Q: What does DFT (PBEsol) give for vacancy-assisted diffusion of substitutional Zn on Al sites in α-aluminum (path: the lowest for long-range travel) (remark: a rival form or path lies close; this method missed its lab check)?
A: The migration barrier at a hydrostatic volume change of -1.5% is 0.583 eV, the migration barrier at a hydrostatic volume change of +1.5% is 0.539 eV, the migration barrier at -2% biaxial strain in the (111) plane in the most favourable orientation is 0.565 eV, the migration barrier at +2% biaxial strain in the (111) plane in the most favourable orientation is 0.504 eV, the migration barrier at -1% strain under uniaxial stress along [100] in the most favourable orientation is 0.552 eV and the migration barrier at +1% strain under uniaxial stress along [100] in the most favourable orientation is 0.524 eV.

Q: What does TASK on r2SCAN geometries give for 3C-SiC:Ge (F-43m, [Ge] = 1.8×10²¹ cm⁻³, 3.7% of Si sites) (non-SOC calculation, ordered array of neutral impurities, host at its undoped r2SCAN lattice constants) (remark: not checked against measurements)?
A: The band velocity relative to the undoped band's (corrected for the array's band folding, conduction band, at the level that one electron per dopant would reach) is 0.99, the spectral weight kept by the unfolded band (conduction band, at the level that one electron per dopant would reach) is 99 %, the share of the band on Ge (conduction band, at the level that one electron per dopant would reach) is 2.8 % and the share of the band on the replaced atom before doping (conduction band, at the level that one electron per dopant would reach) is 2.6 %.

Task: estimate the B2GP-PLYP-D3(BJ)//ωB97X-D3(BJ) result for the gas-phase dissociation Zr(OtBu) → Zr + OtBu (remark: not checked against measurements; spin-contaminated; an atom's spin-orbit lowering may be too small).
Answer: bond dissociation energy at 0 K 5.01 eV

Q: What does RPBE//rev-vdW-DF2 give for the step H2* + Cl* → HCl* + H* on the (111) facet of Ni (remark: not checked against measurements)?
A: The reaction energy (each species adsorbed separately) is 0.66 eV.